First-principles data

According to r²SCAN on HSE06 geometries, V(Si)-As(Si) in Si (charge 0, spin 1/2, about Cs symmetry, nucleus: Si with 4 Si at 2.35 to 2.36 Å, 3.83 Å from the atom with the most spin, mean of 2 alike) has a net spin within the atom's Voronoi cell of 0.037 electrons.